First-principles data

According to transition-state theory on r2SCAN+rVV10, the reaction O-BH2* + H2O → O-BH(OH)* + H2 (co-reactant's ligand exchange; following O-H* + BH3 → O-BH2* + H2; the grafted B is bonded to one O of the surface) on α-cristobalite SiO2(101) with 4.9 single silanols per nm² (1.63 nm² cell) (remark: this method missed its lab check on barriers) has a decadic logarithm of the unimolecular rate constant (s⁻¹) for reaction of the adsorbed complex at 300 °C of 6.7 and a decadic logarithm of the unimolecular rate constant (s⁻¹) for reaction of the adsorbed complex at 400 °C of 7.5.
At the r2SCAN+rVV10 level, the reaction AlMe2Cl → AlMeCl* + Me* (dissociative adsorption) on bare m-HfO2(-111) (lateral cell size 1.31 nm²) (remark: other bonds change too; so low a frequency is only rough) shows an imaginary wavenumber of the transition state (lower limit) of 128 cm⁻¹.